DFT results

α-cristobalite SiO2(101) with 4.9 single silanols per nm², band of the Zn-O stretch of O bonded to Hf and Zn (mixed with the bend of OH bonded to Hf and Si; the lower in wavenumber of 2 such; one mode per cell) at the reacting site after the step Hf-O-H* + ZnEt2 → Hf-O-ZnEt* + C2H6 (earlier: HfCl4 binds at O-H and loses Cl as HCl, then H2O replaces the grafted group's Cl with OH, releasing HCl (three times)), 1.6 nm² cell / rev-vdW-DF2 (remark: the product may have lower forms) / average length of the stretching bonds 1.853 Å